[r²SCAN+D3(BJ)-ATM] MoZrTi2Se8, Sb_Se (next to 1 Mo and 2 Ti) in a sheet, 1 in 16: electronic density of states near the Fermi level (within about 0.4 eV) = 0.260 states/eV per atom, spin polarisation of the electronic states near the Fermi level = 28.13 %, net spin magnetic moment per cell = 3.169 Bohr magnetons, largest local spin magnetic moment μ_spin = 1.793 Bohr magnetons
[r2SCAN meta-GGA] Ni4PtCoFe6 [Cm, #8], neutral Ni_Fe (site 2 of 6), 36-atom cell: electronic density of states near the Fermi level (within about 0.4 eV) = 0.697 states/eV per atom, spin polarisation of the electronic states near the Fermi level = -61.62 %, net spin magnetic moment per cell = 64.48 Bohr magnetons, largest local spin magnetic moment μ_spin = 3.091 Bohr magnetons
[r²SCAN+SOC] Zr3S3Se2Te [P3m1], P substituting for Se (site 2 of 2), 7.14% P: electronic density of states near the Fermi level (within about 0.4 eV) = 0.175 states/eV per atom
[rev-vdW-DF2] RuPdCaGe2 [I-4m2, #119], Cu_Pd, 1 in 5: electronic density of states near the Fermi level (within about 0.4 eV) = 0.461 states/eV per atom
[HISS] In3La9N2 [P-3m1, #164], neutral La_i, 28-atom cell: electronic density of states near the Fermi level (within about 0.4 eV) = 0.599 states/eV per atom
[DFT-LDA] Pt2Pd [I4/mmm]: electronic density of states near the Fermi level (within about 0.4 eV) = 1.599 states/eV per atom
[HSE03] CoFe3Ta2 [P6_3/mmc, #194]: electronic density of states near the Fermi level (within about 0.4 eV) = 0.641 states/eV per atom, spin polarisation of the electronic states near the Fermi level = 41.72 %, largest local spin magnetic moment μ_spin = 3.069 Bohr magnetons
[DFT (PBEsol)] Zn4LaMg8 [I4/mmm, #139], In_Zn (site 1 of 2), 1 in 16 (remark: doubtful): electronic density of states near the Fermi level (within about 0.4 eV) = 0.341 states/eV per atom
[r²SCAN+rVV10] half-Heusler RuHfSb: electronic density of states near the Fermi level (within about 0.4 eV) = 0.998 states/eV per atom
[rVV10] Hf3Se4Te2 [C2/m, #12]: electronic density of states near the Fermi level (within about 0.4 eV) = 0.172 states/eV per atom
[HSE06 hybrid DFT] SnIn2AgSr [I4mm, #107], neutral Sn_In, 25-atom cell: electronic density of states near the Fermi level (within about 0.4 eV) = 0.218 states/eV per atom
[OFR2] GaMoNbTi [P4mm, #99]: electronic density of states near the Fermi level (within about 0.4 eV) = 0.518 states/eV per atom
[DFT (PBEsol)] Ni6PdPt2 [P4_2/mnm, #136]: electronic density of states near the Fermi level (within about 0.4 eV) = 1.455 states/eV per atom, spin polarisation of the electronic states near the Fermi level = -54.03 %, largest local spin magnetic moment μ_spin = 0.750 Bohr magnetons
[HSE06 hybrid DFT] La5Zn3 [P4/mmm]: electronic density of states near the Fermi level (within about 0.4 eV) = 0.830 states/eV per atom
[TASK] Ni2Pt2Fe3Mn3 [P4mm, #99], Al_Fe (next to 8 Fe and 4 Mn), 16.7% Al: electronic density of states near the Fermi level (within about 0.4 eV) = 0.483 states/eV per atom, spin polarisation of the electronic states near the Fermi level = -41.32 %, net spin magnetic moment per cell = 41.73 Bohr magnetons, largest local spin magnetic moment μ_spin = 3.984 Bohr magnetons
[HSE06 hybrid DFT] NbCs2Br2I4 [I4/mmm, #139], neutral V_Cs, 36-atom cell: electronic density of states near the Fermi level (within about 0.4 eV) = 0.358 states/eV per atom